First-principles data

crystal	symmetry	theory	remark	result
Ag2CuAuO4	Immm	r2SCAN+rVV10	elastically unstable	elastic stiffness C11 294 GPa; elastic stiffness C12 26.9 GPa; elastic stiffness C13 127 GPa; elastic stiffness C22 53.2 GPa; elastic stiffness C23 35.8 GPa; elastic stiffness C33 411 GPa
ZnMnF4	Cc	r2SCAN+U	-	shortest Zn–F distance 1.94 angstrom; shortest Mn–F distance 2.08 angstrom
MnFeTi(PO4)3	R3c, no. 161	r2SCAN+U	-	elastic stiffness C11 244 GPa; elastic stiffness C12 111 GPa; elastic stiffness C13 91.4 GPa; elastic stiffness C33 209 GPa; elastic stiffness C44 53.4 GPa; elastic stiffness C14 -2.0 GPa
ZrCuAs2	P4/nmm	r²SCAN	-	⟨q_Bader⟩(Zr) 1.66 e; ⟨q_Bader⟩(Cu) 0.12 e; ⟨q_Bader⟩(As) -0.89 e